Calculated properties

According to BLYP, As2Na2OTi2 [No. 139] has a formation energy from the elements of -1.30 eV/atom.